v2-sregTM gives Y3MnO [P4/mbm] a calculated energy gap of 0.00 eV.

HSE gives In2Al5P3As4 [R3m] (at 1 GPa) a calculated energy gap of 1.46 eV.

GGA-PBEsol gives CrVZrN3 [P3m1] (+1.5% biaxial strain in the (0001) plane) a calculated energy gap of 0.00 eV.

ωB97X predicts that C4H8N10O8 [P-1] (+1.6% biaxial strain in the (010) plane, other dimensions held) has a calculated energy gap of 8.62 eV.

OFR2 predicts that Ta7Pd [Pm-3] has a calculated energy gap of 0.00 eV.

HSE gives InCuGeS3 [Ama2] a calculated energy gap of 1.61 eV.

HSE predicts that TiN [I4/mmm] has a calculated energy gap of 0.00 eV. Experiment gives TiN (rock-salt (B1), Fm-3m) a band gap of 0 eV (a metal, no gap).

HSE predicts that LaAgTiO4 [P4/nmm] (at 6 GPa) has a calculated energy gap of 3.20 eV.

GGA-PBEsol predicts that Ti4Mo3 [Cm] (at 15 GPa) has a calculated energy gap of 0.00 eV.

HSE predicts that Sc5GaAs6 [P4/mmm] has a calculated energy gap of 0.00 eV.

HSE06+D3 predicts that He [Im-3m] (at 1.5 GPa) has a calculated energy gap of 20.62 eV.

HSE gives Sr4In2Zn6Sn3Ge5 [Fmm2] a calculated energy gap of 0.00 eV.

HSE predicts that ordered Ge0.375Sn0.375Si0.25 [Cm] has a calculated energy gap of 0.71 eV.

mTASK predicts that C49 ZrSi2 (at 5 GPa) has a calculated energy gap of 0.00 eV. Experiment gives ZrSi2 (Cmcm) at ambient pressure a band gap of 0 eV (metallic, no gap).

HSE06+D3(BJ) gives Zr2Pt2Se5Te3 [P3m1] (+1.2% biaxial strain in the (0001) plane) a calculated energy gap of 0.00 eV.

HSE gives SnSi6C7 [Imm2] a calculated energy gap of 1.67 eV.

DFT-LDA predicts that Co2HfSi2 [I4/mmm] has a calculated energy gap of 0.00 eV.

HSE06+D3(BJ) predicts that C2N2Te3 [Pnma] (+3.6% biaxial strain in the (100) plane) has a calculated energy gap of 2.39 eV.

r²SCAN+D3(BJ) predicts that VTi2Pt2S10 [P-3m1] (on the lattice of VSn2Pt2S10) has a calculated energy gap of 0.00 eV.

r²SCAN+rVV10 gives Ni5BiIn9 [P31m] a calculated energy gap of 0.00 eV.

WC predicts that NpNi2Si2 [I4/mmm] has a calculated energy gap of 0.00 eV.

r²SCAN+rVV10 gives Ag3TeO3F3 [R3] a calculated energy gap of 0.42 eV.

WC gives B2 NiHf a calculated energy gap of 0.00 eV.

HSE predicts that MoIrNi [P21/m] (-1% biaxial strain in the (001) plane) has a calculated energy gap of 0.00 eV.